DFT results

LAK on r2SCAN geometries run on amorphous oxide of Ga and Zn in the atomic ratio 2:1, O atom (of a hydroxyl; neighbours Zn at 2.03 Å (which has 4 O), Ga at 2.04 Å (5 O), Zn at 2.15 Å (4 O); H at 0.970 Å; 0.97 Å from the defect) at interstitial H (charge -1; as a hydroxyl; nearest metals Ga at 2.4 Å, Zn at 2.4 Å, Zn at 2.5 Å, Ga at 3.0 Å and Ga at 3.4 Å) (remark: such values missed their lab check; a learned potential made the glass; metals trap two of the electrons; includes a lasting rearrangement of the glass) finished: quadrupole coupling C_Q of ¹⁷O = -5.91 MHz, field-gradient asymmetry η = 0.58
r2SCAN meta-GGA run on amorphous In-Zn oxide (In:Zn = 2:1), O atom (of a hydroxyl; neighbours Zn at 1.98 Å (which has 4 O), Zn at 2.22 Å (5 O), In at 2.28 Å (6 O); H at 0.990 Å; 0.99 Å from the defect) at interstitial H (charge -1; as a hydroxyl; nearest metals Zn at 2.1 Å, Zn at 2.4 Å, In at 2.7 Å, In at 2.8 Å and In at 2.9 Å) (remark: such values missed their lab check; a learned potential made the glass; it may ionize in a larger cell; metals trap two of the electrons, and in HSE06 such forms are almost never as stable as charge +1) finished: quadrupole coupling C_Q of ¹⁷O = -5.04 MHz, field-gradient asymmetry η = 0.43